Calculated properties

| crystal | case | method | remark | IR intensity per cell with the field normal to the surface [km/mol] |
|---|---|---|---|---|
| α-cristobalite SiO2(101) with 4.9 single silanols per nm² | band of the O-H stretch of weakly hydrogen-bonded OH bonded to Si (2 modes per cell) at the reacting site before the step O-HfCl3* + HCOOH → O-HfCl2(O2CH)* + HCl (earlier: HfCl4 binds at O-H and loses Cl as HCl), 1.6 nm² cell | rev-vdW-DF2 | not checked against measurements | 77 |
| Si(100)-(2×1), with one H on each dimer atom | band of the antisymmetric deformation of CH3 bonded to C (2 modes per cell) at the reacting site after the step Si-H* + Si(nPr)Cl3 → Si-Si(nPr)Cl2* + HCl, 1.2 nm² cell | r2SCAN+rVV10 | not checked against measurements; the product may have lower forms | 5.4 |